DFT results

LDA gives C20H10I8O4 (P-1) a V/N of 15.2 A^3/atom.